First-principles data

Within PBEsol on r2SCAN geometries, dissolved Ge in Ti2N (space group P42/mnm) (rich limits set by the pure elements or spontaneous vacancies, ignoring other compounds) (remark: the same calculation in r2SCAN missed its lab check; this route is in doubt) is found to have an activation energy for Ti-vacancy-mediated diffusion at equilibrium under Ti-rich conditions, referenced to the most stable site of 7.40 eV and a N-rich equilibrium activation enthalpy of diffusion via V_Ti, with its most stable site as the zero of energy of 3.40 eV.
Within r2SCAN, Al impurity in TiB2 (titanium diboride) (space group P6/mmm) (Δμ_i ≤ 0 and vacancy E_f ≥ 0 as the only bounds on the rich limits, no limits from other compounds) (remark: this method missed its lab check; may not be converged with the cell's size; this route is in doubt) is found to have an activation energy for Ti-vacancy-mediated diffusion at equilibrium under Ti-rich conditions, referenced to the most stable site of 11.19 eV and a B-rich equilibrium activation enthalpy of diffusion via V_Ti, with its most stable site as the zero of energy of 7.39 eV.